Calculated properties

Compound & System & Theory & Remark & Result \\
\hline
F adatom on free-standing monolayer GaS & - & HSE06 hybrid DFT & the same atoms are lower as another defect; such values missed their lab check & E(+1/0) - E$_{VBM}$ 1.39 eV; E$_{CBM}$ - E(+1/0) 1.85 eV; CTL (+1/0) w.r.t. vacuum -5.39 eV; E(0/−1) - E$_{VBM}$ 1.94 eV; E$_{CBM}$ - E(0/−1) 1.30 eV; CTL (0/-1) w.r.t. vacuum -4.84 eV \\
W-site Co in free-standing 2H-WSe$_{2}$ single layer & - & rev-vdW-DF2 & such values missed their lab check & E(−1/−2) - E$_{VBM}$ 1.96 eV; E$_{CBM}$ - E(−1/−2) -0.36 eV; CTL (-1/-2) w.r.t. vacuum -3.36 eV \\
B-tantalum pentoxide & W at the Ta position ($\mathrm{W_{Ta}}$) & HSE06 hybrid DFT & spin-orbit coupling matters here, and is left out; less sure for a partly filled d or f shell; the host's gap is unsure & E(+1/0) - E$_{VBM}$ 3.68 eV; E$_{CBM}$ - E(+1/0) 1.08 eV \\
S-site N in free-standing 2H-MoS$_{2}$ single layer & - & r2SCAN+rVV10 & such values missed their lab check & E(+1/0) - E$_{VBM}$ -0.10 eV; E$_{CBM}$ - E(+1/0) 1.87 eV; CTL (+1/0) w.r.t. vacuum -6.26 eV; E(0/−1) - E$_{VBM}$ 0.92 eV; E$_{CBM}$ - E(0/−1) 0.84 eV; CTL (0/-1) w.r.t. vacuum -5.24 eV \\